Calculated properties

compound & symmetry & case & functional & remark & density of states within about 0.4 eV of the Fermi level [states/eV per atom] \\
\hline
CaY$_2$Cu & P4/mmm & Zn dopant on a Cu site, 1 out of 8 & DFT-PBEsol & - & 1.248 \\
Ba2V5O9 & P4/mmm & neutral Ba vacancy, 32-atom cell & DFT (LDA) & - & 0.403 \\
Hf$_4$S$_3$Se$_4$Te & P3m1 & Zr dopant on a Hf site (site 2 of 4), 1 out of 12 & DFT-PBEsol & - & 0.210 \\
V4C2Si & Cmcm & Ge substituting for Si, 1 in 6 & DFT-HSE06 & - & 0.410 \\
Ti2VC2 & C2/m & neutral V-on-Ti antisite (4-fold site), 30-atom cell & DFT-r2SCAN & - & 0.541 \\
Sc$_5$GeS$_5$ & C2/m & N dopant on a S site (site 2 of 3), 1 out of 20 & DFT-r2SCAN & - & 0.195 \\
Sc$_4$C$_2$SSe & P$\bar{6}$m2 & Si dopant on a C site, 1 out of 8 & HISS & - & 0.029 \\
Ta$_2$W$_3$MoN$_6$ & P3m1 & neutral Mo vacancy, periodic cell with 48 atoms & r2SCAN+SOC & - & 0.452 \\
YNi3AuB & P-31m & - & HSE03 & - & 0.359 \\
HfTiSe$_2$Te$_2$ & P$\bar{3}$m1 & neutral Te vacancy, periodic cell with 54 atoms & rVV10 & - & 0.581 \\
Ba6Au3Cu9Zn2As10 & P1 & middle pair & DFT-r2SCAN & - & 0.262 \\
Ti$_3$MoSi$_4$ & Cmc2$_1$ & - & DFT-PBEsol & - & 0.586 \\
ordered Zr$_3$In$_{0.75}$Ga$_{0.25}$ & P4/mmm & - & mBEEF & - & 0.899 \\
Ni$_3$In$_7$ & Im$\bar{3}$m & Mg dopant on an In site (4-fold site), 1 out of 28 & DFT-PBEsol & - & 0.319 \\
Hf2Ge & I4/mcm & Y substituting for Hf, 1 in 16 & DFT-HSE06 & - & 0.351 \\
Ru$_2$Pt$_2$NiAl$_5$ & P4/mmm & - & DFT-r2SCAN & - & 0.368 \\
Nb5Si3 & Fmmm & Y substituting for Nb (site 3 of 3), 1 in 20 & optB86b-vdW & - & 0.410 \\
SnGe9 & Cm & - & DFT-r2SCAN & - & 0.027 \\
Cu$_2$GeTe$_3$ & Cc & Bi dopant on a Ge site, 1 out of 6 & HISS & - & 0.131 \\
Zr$_6$NiGa$_2$ & P$\bar{6}$2m & neutral Zr vacancy (14-fold site), periodic cell with 27 atoms & DFT-r2SCAN & - & 1.002 \\
Zr$_{10}$Ga$_3$Bi$_3$ & P$\bar{6}$2m & neutral Bi vacancy, periodic cell with 32 atoms & GAM & - & 0.800 \\
RuIrCu$_2$Al$_8$ & C222 & - & r2SCAN+SOC & - & 0.357 \\
MgYPd$_5$P$_2$ & P4/mmm & - & r2SCAN+rVV10 & - & 0.246 \\
BaNbP$_2$O$_8$ & P$\bar{3}$m1 & Si dopant on a P site, 16.7% Si-doped & DFT-HSE06 & - & 0.215 \\
BaSc$_2$Pt$_2$ & I4/mmm & - & DFT-HSE06 & - & 0.660 \\
CaCu$_2$O$_3$ & Pmmn & Bi dopant on a Cu site, 1 out of 16 & DFT-PBEsol & - & 0.305 \\
MgZrPd & P31m & Nb dopant on a Zr site, 1 out of 9 & DFT-HSE06 & - & 0.636 \\
Ba$_4$PtPdBr$_2$ & P2/m & neutral Pd vacancy, periodic cell with 32 atoms & r2SCAN+SOC & - & 0.556 \\
L12 TiPd$_3$ & Pm$\bar{3}$m & Na dopant on a Ti site, 11.1% Na-doped & TPSS & doubtful: the average over energy may be far from the value at the Fermi level itself, and can even change the other way & 0.418 \\
SrRh$_4$P$_3$ & P4/mmm & Se dopant on a P site (4-fold site), 1 out of 12 & r2SCAN+SOC & - & 0.367 \\
Hf$_6$CuGa$_2$ & P$\bar{6}$2m & - & optB86b-vdW & - & 0.952 \\
Pt$_3$NiAl$_2$ & C2/m & Ag dopant on a Pt site (next to 6 Al, 2 Ni and 4 Pt), 1 out of 18 & optB88-vdW & - & 0.391 \\